Simulation summary

According to r²SCAN+rVV10, the PbS(110)/trigonal SiO2(01-11) interface has a work of interfacial separation of 0.33 J/m^2, a smallest cross-interface atomic separation of 2.09 angstrom and an interface dipole Δ of -0.63 eV.